DFT results

monoclinic ZrO2, defect pair of substitutional Ge on the Zr site and substitutional N on the O site (Ge_Zr–N_O) by r2SCAN meta-GGA → metastable transition level above valence band (+3/+2) 1.49 eV, metastable transition level above valence band (+2/+1) 1.06 eV, metastable transition level above valence band (+1/0) 1.62 eV, metastable transition level above valence band (0/-1) 1.23 eV, metastable transition level above valence band (-1/-2) 3.66 eV, metastable transition level above valence band (-2/-3) 3.36 eV
VOSe (P3m1, no. 156) by r²SCAN+rVV10 → magnetisation 0.29 T, spin polarisation at Fermi level 82 %
SnB2O3F2 (P31m, no. 157), substitutional S on the F site (S_F) by r²SCAN+rVV10 with HSE06 band edges (remark: further charges may be stable) → zero phonon line (electron capture at charge 0) 3.62 eV, relaxation energy (electron capture at charge 0) 0.91 eV, mean phonon energy (electron capture at charge 0) 69 meV, lower bound on the Huang Rhys factor (electron capture at charge 0) 13.2, classical barrier to nonradiative capture (electron capture at charge 0) 2.02 eV, emission peak if radiative (electron capture at charge 0) 2.71 eV
TiNb5Ir2 (P-4m2), (001) surface, ending in half a plane of Ti over Nb2Ir by r2SCAN meta-GGA → work function 4.02 eV